Computed values

Q: What does HSE06 ΔSCF on r2SCAN geometries give for an O atom (of a hydroxyl; neighbours Zn at 1.96 Å (which has 4 O), Zn at 2.06 Å (4 O), In at 2.22 Å (6 O); H at 0.984 Å; 0.98 Å from the defect) at interstitial H (charge +1; as a hydroxyl; nearest metals Zn at 2.4 Å, Zn at 2.4 Å, In at 2.7 Å, In at 2.9 Å and Ga at 3.0 Å) in amorphous InGaZnO_x (In/Ga/Zn molar ratio 3/1/1) (remark: a learned potential made the glass; without the cell's charged background, about 0.2 eV higher per unit of positive charge)?
A: The core-level O 1s binding-energy shift (relative to its element's mean in the defect-free film) is 1.53 eV.

Q: What does ωB97M-V/SMD//B3LYP-D4 give for neutral aqueous hydrolysis of GaCl2(H2O)–NHGa(OH)2(H2O) (a cluster mimicking GaN) at the Ga–N bond (hydrolysis pathway, in pure water, 3 extra water molecules treated explicitly) (remark: this method missed its lab check; the change with temperature is unreliable; the metal has fewer neighbors than in many solids, so may react far more easily than its film; the metal may hold too few waters; ωB97M-V's barriers on metals are below measured ones; forms with a further bridge, which can be much lower, were left out)?
A: The Gibbs energy barrier at 80 °C (largest rise from the reactants or any minimum reached first) is 61.7 kJ/mol, the log10 of the Eyring rate per bond in s⁻¹ (80 °C, in pure water) is 3.7, the Gibbs energy barrier at 160 °C (largest rise from the reactants or any minimum reached first) is 76.0 kJ/mol and the log10 of the Eyring rate per bond in s⁻¹ (160 °C, in pure water) is 3.8.

Task: estimate the r2SCAN+rVV10 result for an unsupported 6-cation-layer (001) slab cleaved from ferroelectric o-ZrO2 (Pca21) (polar along c, 1×2 in-plane supercell, 2 ion pairs adsorbed (OH⁻ on the positive side, H⁺ on the negative side), 2 substitutional indium on zirconium sites and 1 oxygen vacancy per 53 Å² supercell, dopants in the cation plane nearest the positive polar surface) (remark: not checked against measurements; includes a lasting rearrangement of the host).
Answer: mean change on doping in the bond vectors of cation layer 1 (counted from the polarization's positive face) 0.73 Å, mean change on doping in the bond vectors of cation layer 2 (counted from the polarization's positive face) 0.18 Å, mean change on doping in the bond vectors of cation layer 3 (counted from the polarization's positive face) 0.07 Å, mean change on doping in the bond vectors of cation layer 4 (counted from the polarization's positive face) 0.03 Å, mean change on doping in the bond vectors of cation layer 5 (counted from the polarization's positive face) 0.01 Å and mean change on doping in the bond vectors of cation layer 6 (counted from the polarization's positive face) 0.01 Å

Task: estimate the HSE result for Mg on Hf's site next to interstitial Cu in monoclinic HfO2 (P21/c) (charge +2, spin 1/2, about C1 symmetry, nucleus: O with 2 Hf at 2.12 to 2.17 Å and 1 Mg at 2.15 Å, with the most spin).
Answer: isotropic ¹⁷O hyperfine coupling a -44.6 MHz, axial ¹⁷O hyperfine coupling b (A∥ = a + 2b) -121 MHz, quadrupole coupling eQVzz/h of ¹⁷O -14.6 MHz, field-gradient asymmetry η 0.28, net spin on the atom (in its Voronoi cell) 0.810 electrons and net s spin on the atom (in its PAW sphere) 0.011 electrons